Simulation summary

According to PET-OMat-S (machine-learned potential), C1 N2 Nb2 W1 (space group No. 38) has a cell volume per atom of 11.0 Å³ per atom.

According to r2SCAN meta-GGA, delafossite CuGaO2 (space group R-3m) (+0.8% uniaxial strain along [0001]) has a lowest q = 0 optical phonon frequency ν$_{opt}$ (minus sign if imaginary) of 132.9 cm⁻¹, an orientationally averaged electronic relative permittivity ε$_r$,∞ of 5.492, a long-wavelength refractive index n$_∞$ averaged over polarisation directions of 2.344 and an extraordinary minus ordinary refractive index of -0.301.

According to PET-OMat-S (machine-learned potential), ordered Hg$_{0.5}$Cd$_{0.25}$Zn$_{0.25}$O (space group No. 121) (remark: without LO-TO splitting) has a top zone-centre optical mode of 465 cm⁻¹.

According to rSCAN, Al1 Ga2 N1 P2 (space group No. 119) (biaxially strained by -3.6% in the (001) plane) has an energy relative to the unstrained structure of 26.02 meV per atom and a mean in-plane stress (negative in compression) of -6.949 GPa.

At the DFT (PBEsol) level, GdNiO3 (space group R-3c) shows a crystal density of 8.460 g/cm3, a mean distance to the closest neighbouring atom of 1.984 angstrom, a lattice parameter along the a axis of 5.379 angstrom, a lattice parameter c of 12.41 angstrom and a ⟨d⟩ from the Gd site to its 9 NNs of 2.504 angstrom.

According to r2SCAN meta-GGA, SrInP (space group P3m1) (on the lattice of SrInAs) has a calculated VBM–CBM gap of 0.77 eV.

According to EAM (force field), ordered Zr$_{0.5}$Ti$_{0.5}$Ni$_3$ (space group No. 65) has a bulk modulus B$_0$ of 140 GPa.

According to HSE06 hybrid DFT, Mg4SiGe3N8 (space group P1) (remark: doubtful: it includes the strain energy of another functional's geometry) has a formation energy referenced to the Pna21 phases of MgSiN$_2$ and MgGeN$_2$ of 3.671 meV per atom.